DFT results

## trigonal BiSnNiAu [P3m1]
DFT-PBEsol results
ρ: 11.75 g/cc
mean NN distance: 2.649 Å
unit-cell edge length a: 4.214 Å
unit-cell edge length c: 5.362 Å
mean Ni-site bond distance (CN = 8): 2.685 Å

## rhombohedral AlIn5N6 [R3]
DFT-PBE results
ρ: 6.344 g/cc
mean NN distance: 2.059 Å
unit-cell edge length a: 6.055 Å
unit-cell edge length c: 16.94 Å
mean In-site bond distance (CN = 4): 2.177 Å

## Li2TaVN4 [C2/m]
DFT (LDA) results
ρ: 6.798 g/cc
mean NN distance: 2.014 Å
unit-cell edge length a: 9.950 Å
cell parameter along the b axis: 2.946 Å
unit-cell edge length c: 5.097 Å
conventional unit cell angle β: 99.37 deg

## wurtzite ZnSe [P63mc], at 2 GPa
DFT (r2SCAN) results
ρ: 5.413 g/cc
mean NN distance: 2.431 Å
mean Zn-site bond distance (CN = 4): 2.432 Å
measured: ZnSe (wurtzite, P63mc) at ambient pressure: density = 5.26 g/cm³ (300 K)

## monoclinic NbIr2VO8 [Pm]
DFT-PBEsol results
ρ: 8.500 g/cc
mean NN distance: 1.941 Å
unit-cell edge length a: 4.553 Å
cell parameter along the b axis: 3.086 Å
unit-cell edge length c: 9.127 Å
conventional unit cell angle β: 90.34 deg

## tetragonal InAl2N3 [I4/mmm]
DFT-PBE results
ρ: 5.718 g/cc
mean NN distance: 2.032 Å
unit-cell edge length a: 3.074 Å
unit-cell edge length c: 12.96 Å
mean Al-site bond distance (CN = 6): 2.150 Å

## orthorhombic GePbCSn [Pmm2]
DFT-PBE results
ρ: 6.980 g/cc
mean NN distance: 2.388 Å
unit-cell edge length a: 3.638 Å
cell parameter along the b axis: 4.294 Å
unit-cell edge length c: 6.253 Å
mean Pb-site bond distance (CN = 2): 2.445 Å

## orthorhombic WTaN2 [Pmm2], Pmm2 ordered phase, 17% dissimilar pairs
DFT-PBEsol results
ρ: 15.78 g/cc
mean NN distance: 2.191 Å
unit-cell edge length a: 2.866 Å
cell parameter along the b axis: 2.883 Å
unit-cell edge length c: 15.01 Å

## B2 CdSr
DFT-PBE results
ρ: 4.925 g/cc
mean NN distance: 3.525 Å
unit-cell edge length a: 4.071 Å
mean Cd-site bond distance (CN = 8): 3.525 Å
measured: a = 4.003 Å (cubic)

## NbWCN [P3m1]
DFT-PBE results
ρ: 11.62 g/cc
mean NN distance: 2.212 Å
unit-cell edge length a: 2.928 Å
unit-cell edge length c: 5.828 Å
mean W-site bond distance (CN = 6): 2.204 Å

## tetragonal AuLiSb [P4/nmm]
DFT (LDA) results
ρ: 8.569 g/cc
mean NN distance: 2.737 Å

## ErHgSn [F-43m]
DFT-PBEsol results
ρ: 10.07 g/cc
mean NN distance: 2.964 Å
unit-cell edge length a: 6.846 Å
mean Hg-site bond distance (CN = 8): 2.964 Å